First-principles data

At the LDA level, C30H18 [P21/c] (remark: doubtful) shows an electron effective mass of 2.66 m_e.
At the MS2 level, Mg2ZnCdO4 [C2/m] shows a calculated smallest direct gap of 2.462 eV.
According to MACE-MPA-0 (machine-learned potential), Cu4Se3 [I41/amd] has a bulk modulus of 48 GPa.
At the rVV10 level, TiFe4Ir [F-43m] ([001] axis strained uniaxially by -2.4%) shows a density of states within about 0.2 eV of the Fermi level of 1.207 states/eV per atom, a spin polarisation near the Fermi level of -20.25 %, a largest spin moment on one atom of 1.817 μB, a magnetocrystalline anisotropy (positive for an easy axis) of -0.001 meV/atom, a magnetocrystalline anisotropy per volume (positive for an easy axis) of -0.015 MJ/m³ and an orbital moment of the most magnetic element of 0.088 μB.
At the CHGNet 0.3.0 (machine-learned potential) level, RhCuO3 [C2/m] shows a volume of 11.4 Å³/atom.
At the r2SCAN level, LaAuTe2 [Pc] shows a formation energy of -1.09 eV/atom.
At the BEEF-vdW level, Nb4Ru5Pt [C2/m] shows a density of states within about 0.2 eV of the Fermi level of 0.685 states/eV per atom.
According to r2SCAN, Nb5W4 [I4/mmm] (-0.5% (001) biaxial strain) has a lattice constant a of 9.681 Å, a lattice constant c of 3.240 Å, a density of 13.12 g/cm³, a mean distance to the nearest neighbour of 2.769 Å, a shortest distance from Nb to its first shell of neighbours of 2.772 Å and a longest distance from Nb to its first shell of neighbours of 3.321 Å.